Calculated properties

Task: estimate the optB86b-vdW result for Pt2Te3 (space group P-3m1).
Answer: theoretical electronic band gap 0.0 eV

Q: What does HSE06 give for MnScSb2O6 (space group P-1, #2)?
A: The theoretical electronic band gap is 2.7 eV.